Compound  Space group  System  Method  Result
elpasolite-type K2LiFeF6  #225  neutral missing K atom, 30-atom host supercell  DFT (PBEsol)  net spin moment of the cell 14 μB; largest spin moment on one atom 3.867 μB
S3 Se5 Ta2 W2  #156  neutral missing S atom (site 2 of 3), 36-atom host supercell  r²SCAN+rVV10  mean outward shift of the defect site's first shell of neighbours -0.002 Å; largest shift of a host atom 0.077 Å
Cd1 Hg1 Se1 Te1  #8  Ag at the Cd position (site 3 of 3), 16.7% Ag-doped  HSE06 hybrid DFT  calculated widest gap near the Fermi level 0.256 eV; calculated gap between filled and empty levels 0.000 eV
Hf2Mn3Ge  R-3m  neutral Mn vacancy, 24-atom cell  PBEsol+DMFT  largest lasting moment of a d shell in the paramagnet 0.945 μB; largest instantaneous moment of a d shell 2.209 μB